DFT results

the dipolar dissociation (DD) channel e⁻ + In(OH)2 → [OH]⁻ + [In(OH)]⁺ + e⁻ (gas phase) was studied in r2SCAN-D4//ωB97X-D3(BJ) (remark: not checked against measurements), where its thermochemical threshold E_th(0 K) equals 9.21 eV.
Within CCSD(T)//ωB97X-D3(BJ), the gas-phase dissociative ionization e⁻ + InMeI → InI + CH3⁺ + 2 e⁻ (remark: not checked against measurements) is found to have a thermochemical threshold E_th(0 K) of 10.42 eV.
Within r2SCAN-D4//ωB97X-D3(BJ), the gas-phase dissociative ionization e⁻ + SeHBr → SeH + Br⁺ + 2 e⁻ (remark: not checked against measurements) is found to have a thermochemical threshold E_th(0 K) of 13.96 eV.
the gas-phase dissociative electron attachment e⁻ + InCl(OtBu) → In(OtBu)⁻ + Cl was studied in ωB97M-V//ωB97X-D3(BJ) (remark: not checked against measurements), where its thermochemical threshold E_th(0 K) equals 1.93 eV.